cubic Ar(110)/orthorhombic Na3AgO2(001); r2SCAN+rVV10; work of separation (WoS): 0.102 J/m^2; shortest nearest-neighbour distance across the interface: 3.07 Å; interface dipole potential: -0.115 eV
PdTe homobilayer; r2SCAN+rVV10 (remark: this method failed a lab check: work of separation); reversible work of separation per unit interface area: 0.847 J/m^2
orthorhombic Na3AgO2(001)/cubic PbTiO3(100); r2SCAN+rVV10; work of separation (WoS): 1.85 J/m^2; shortest nearest-neighbour distance across the interface: 1.99 Å; interface dipole potential: -3.84 eV
P4/mmm Sr2Nb5O9(001) on P6/mmm ThIr5(10-10); r2SCAN+rVV10; work of separation (WoS): 2.35 J/m^2; shortest nearest-neighbour distance across the interface: 2.10 Å; contact potential difference V_CPD: -0.605 eV
cubic Fe(110)/cubic CsBr(110); r2SCAN+rVV10 (remark: this method failed a lab check: work of separation); work of separation (WoS): 0.551 J/m^2
cubic ZnSe(110)/hexagonal InN(11-20); r2SCAN+rVV10; work of separation (WoS): 0.840 J/m^2; shortest nearest-neighbour distance across the interface: 1.94 Å; interface dipole potential: 0.649 eV
cubic BAs(110)/tetragonal PtS(101); r2SCAN+rVV10; work of separation (WoS): 1.36 J/m^2; shortest nearest-neighbour distance across the interface: 1.92 Å; interface dipole potential: -0.173 eV
cubic TiN(100)/orthorhombic CaCl2(100); r2SCAN+rVV10 (remark: this method failed a lab check: work of separation); work of separation (WoS): 0.256 J/m^2
cubic ScPt3(100)/rhombohedral CsGeI3(11-20); r2SCAN+rVV10 (remark: this method failed a lab check: work of separation); work of separation (WoS): 1.32 J/m^2
TiO2(100) (P4_2/mnm)/tetragonal GeO2(100); r2SCAN+rVV10; work of separation (WoS): 2.74 J/m^2; shortest nearest-neighbour distance across the interface: 1.89 Å; interface dipole potential: -0.967 eV
tetragonal CaMoO4(001)/orthorhombic ZnGeN2(010); r2SCAN+rVV10; work of separation (WoS): 1.70 J/m^2; shortest nearest-neighbour distance across the interface: 1.81 Å; interface dipole potential: -0.142 eV
P4/mmm FeNi(001) on Amm2 KNbO3(100); r2SCAN+rVV10 (remark: this method failed a lab check: work of separation); work of separation (WoS): 0.736 J/m^2
cubic PdCu3(110)/cubic CuI(110); r2SCAN+rVV10 (remark: this method failed a lab check: work of separation); work of separation (WoS): 1.42 J/m^2
Fm-3m NaF(100) on Fm-3m Cs2PtCl6(100); r2SCAN+rVV10; work of separation (WoS): 0.150 J/m^2; shortest nearest-neighbour distance across the interface: 2.85 Å; interface dipole potential: -0.135 eV
cubic CaO(100)/pyroxene-type BiGaO3(001); r2SCAN+rVV10; work of separation (WoS): 0.584 J/m^2; shortest nearest-neighbour distance across the interface: 2.29 Å; interface dipole potential: -1.96 eV
cubic ScPtSb(110)/cubic ScAuSn(110); r2SCAN+rVV10; work of separation (WoS): 3.17 J/m^2; shortest nearest-neighbour distance across the interface: 2.72 Å; interface dipole potential: -0.230 eV